DFT results

| compound | symmetry | system | theory | remark | result |
|---|---|---|---|---|---|
| alpha-aluminum oxide | - | missing O atom adjacent to a substitutional La impurity at the Al site, total magnetization (μB): 1 for q = -1, 0 for q = -2 | HISS | the spin is unsure | mass-weighted structural difference ΔQ = (Σ mi ΔR_i²)^½ between charge states -1 and -2 1.77 amu^½ Å; peak atomic displacement for the -1/-2 charge-state pair 0.16 angstrom |
| beta-Ga2O3 | C2/m | Ca on Ga's site next to interstitial H, on the Ga site with 6 O neighbours at a mean 2.00 Å, net spin 1 μB at charge +1 and 0 μB at charge 0 | HISS | - | mass-weighted structural difference ΔQ = (Σ mi ΔR_i²)^½ between charge states +1 and 0 3.00 amu^½ Å; peak atomic displacement for the +1/0 charge-state pair 0.24 angstrom |
| monoclinic HfO2 | P21/c | Sc on Hf's site next to a vacancy of O, on the O site with 3 Hf neighbours at a mean 2.08 Å, net spin 0 μB at charge +1 and 1 μB at charge 0, in a metastable form at charge 0 | HISS | - | mass-weighted structural difference ΔQ = (Σ mi ΔR_i²)^½ between charge states +1 and 0 3.32 amu^½ Å; peak atomic displacement for the +1/0 charge-state pair 0.26 angstrom |
| 4H-SiC | P63mc | B on C's site next to Mg on Si's site, on the hexagonal site of C and the hexagonal site of Si, net spin 0 μB at charge +3 and 1 μB at charge +2, in a metastable form at charge +2 | DD-r²SCAN | it has rearranged away from the named sites; the same atoms are lower as another defect; one charge is never the lowest (negative U) | mass-weighted structural difference ΔQ = (Σ mi ΔR_i²)^½ between charge states +3 and +2 7.51 amu^½ Å; peak atomic displacement for the +3/+2 charge-state pair 1.27 angstrom |
| cubic Y2O3 | Ia-3 | Ni on Y's site, on the Y site with 6 O neighbours at a mean 2.28 Å, net spin 1 μB at charge +2 and 0 μB at charge +1, in a metastable form at charge +2 | DD-r²SCAN | the same atoms are lower as another defect | mass-weighted structural difference ΔQ = (Σ mi ΔR_i²)^½ between charge states +2 and +1 3.20 amu^½ Å; peak atomic displacement for the +2/+1 charge-state pair 0.18 angstrom |
| diamond cubic silicon | - | native Si interstitial adjacent to a substitutional Bi dopant, total magnetization (μB): 1 for q = 0, 0 for q = -1 | DD-r²SCAN | it has rearranged away from the named sites | mass-weighted structural difference ΔQ = (Σ mi ΔR_i²)^½ between charge states 0 and -1 0.91 amu^½ Å; peak atomic displacement for the 0/-1 charge-state pair 0.06 angstrom |
| sinoite (disilicon dinitride oxide) | - | substitutional vanadium impurity at the Si site, total magnetization (μB): 0 for q = +1, 1 for q = 0 | DD-r²SCAN | - | mass-weighted structural difference ΔQ = (Σ mi ΔR_i²)^½ between charge states +1 and 0 1.34 amu^½ Å; peak atomic displacement for the +1/0 charge-state pair 0.16 angstrom |
| ordered Hf0.5Zr0.5O2 | Pc | H interstitial defect adjacent to a substitutional Y impurity at the Zr site, spin-polarized, total moment 1 μB at charge state -1 and 0 μB at charge state -2, not the lowest-energy structure but a metastable one at charge state -1 | DFT-HSE06 | one charge is never the lowest (negative U) | mass-weighted structural difference ΔQ = (Σ mi ΔR_i²)^½ between charge states -1 and -2 5.10 amu^½ Å; peak atomic displacement for the -1/-2 charge-state pair 0.57 angstrom |
| beta-Si3N4 | P63/m | P on Si's site next to P on Si's site, net spin 1 μB at charge +1 and 0 μB at charge 0, in a metastable form at charge 0 | DD-r²SCAN | one charge is never the lowest (negative U) | mass-weighted structural difference ΔQ = (Σ mi ΔR_i²)^½ between charge states +1 and 0 2.46 amu^½ Å; peak atomic displacement for the +1/0 charge-state pair 0.50 angstrom |
| interstitial O near the interface of amorphous HfO2 on amorphous InGaZn4O7 | - | 5.1 Å into the amorphous InGaZn4O7 from interface 2, bonded to 2 Ga + 2 Zn at charge 0, bonded to 2 Ga + 2 Zn at charge -2 | DFT-HSE06 | one site in one model; the glass itself may hold the carrier; the defect moves or rebonds away from this site; this method missed its lab check; includes rebonding | mass-weighted atomic displacement on charge capture or emission, ΔQ (0/-2) 12.8 amu^½ Å |
| rutile stannic oxide | - | missing O atom, total magnetization (μB): 1 for q = +1, 0 for q = 0 | HISS | - | mass-weighted structural difference ΔQ = (Σ mi ΔR_i²)^½ between charge states +1 and 0 3.47 amu^½ Å; peak atomic displacement for the +1/0 charge-state pair 0.17 angstrom |
| wurtzite aluminum nitride | P63mc | substitutional Pt impurity at the Al site, total magnetization (μB): 2 for q = +1, 3 for q = 0 | HISS | - | mass-weighted structural difference ΔQ = (Σ mi ΔR_i²)^½ between charge states +1 and 0 3.12 amu^½ Å; peak atomic displacement for the +1/0 charge-state pair 0.26 angstrom |
| tetragonal STO | - | substitutional Mo impurity at the Ti site, total magnetization (μB): 1 for q = +1, 2 for q = 0 | DD-r²SCAN | depends on the cell's size; may include a distortion of the host itself | mass-weighted structural difference ΔQ = (Σ mi ΔR_i²)^½ between charge states +1 and 0 1.84 amu^½ Å; peak atomic displacement for the +1/0 charge-state pair 0.12 angstrom |
| wurtzite gallium(III) nitride | P63mc | native N interstitial adjacent to a substitutional Fe impurity at the Ga site, total magnetization (μB): 4 for q = +2, 3 for q = +1 | DFT-HSE06 | may be a broken-symmetry spin state | mass-weighted structural difference ΔQ = (Σ mi ΔR_i²)^½ between charge states +2 and +1 2.90 amu^½ Å; peak atomic displacement for the +2/+1 charge-state pair 0.26 angstrom |
| zinc-blende SiGe | F-43m | vacancy of Si next to interstitial O, an ordered alloy, net spin 1 μB at charge -1 and 0 μB at charge -2 | DFT-r2SCAN | the same atoms are lower as another defect | mass-weighted structural difference ΔQ = (Σ mi ΔR_i²)^½ between charge states -1 and -2 2.23 amu^½ Å; peak atomic displacement for the -1/-2 charge-state pair 0.12 angstrom |
| cubic zinc sulphide | - | H interstitial defect, total magnetization (μB): 0 for q = +1, 1 for q = 0 | HISS | one charge is never the lowest (negative U) | mass-weighted structural difference ΔQ = (Σ mi ΔR_i²)^½ between charge states +1 and 0 7.61 amu^½ Å; peak atomic displacement for the +1/0 charge-state pair 2.28 angstrom |
| cubic scandia | - | substitutional N impurity at the O site, total magnetization (μB): 1 for q = +2, 0 for q = +1 | HISS | - | mass-weighted structural difference ΔQ = (Σ mi ΔR_i²)^½ between charge states +2 and +1 1.72 amu^½ Å; peak atomic displacement for the +2/+1 charge-state pair 0.12 angstrom |
| monoclinic zirconium dioxide | - | substitutional Ni impurity at the Zr site, total magnetization (μB): 2 for q = 0, 1 for q = -1 | DD-r²SCAN | the same atoms are lower as another defect | mass-weighted structural difference ΔQ = (Σ mi ΔR_i²)^½ between charge states 0 and -1 2.71 amu^½ Å; peak atomic displacement for the 0/-1 charge-state pair 0.19 angstrom |
| bixbyite indium(III) oxide | - | substitutional N impurity at the O site, total magnetization (μB): 0 for q = +5, 1 for q = +4 | DFT-HSE06 | it has rearranged away from the named sites; an unsure charge correction; the same atoms are lower as another defect | mass-weighted structural difference ΔQ = (Σ mi ΔR_i²)^½ between charge states +5 and +4 3.60 amu^½ Å; peak atomic displacement for the +5/+4 charge-state pair 0.24 angstrom |